{"formula": "TiVGeC", "sg": "P-6m2", "xc": "r2SCAN meta-GGA", "bulk resistivity times mean free path along the axis where the product is largest [×10⁻¹⁶ Ω m²]": 22.8}
{"formula": "tetragonal Ta5Nb4W", "sg": "P4/mmm", "xc": "r2SCAN meta-GGA", "bulk resistivity times mean free path along the axis where the product is largest [×10⁻¹⁶ Ω m²]": 8.19}
{"formula": "tetragonal CaMg3Au4", "sg": "P4/mmm", "xc": "r2SCAN meta-GGA", "bulk resistivity times mean free path along the axis where the product is largest [×10⁻¹⁶ Ω m²]": 11.4}
{"formula": "tetragonal PdSbO4", "sg": "I4_1md", "xc": "r2SCAN meta-GGA", "bulk resistivity times mean free path along the axis where the product is largest [×10⁻¹⁶ Ω m²]": 64.7, "current spin polarisation P [%]": 100}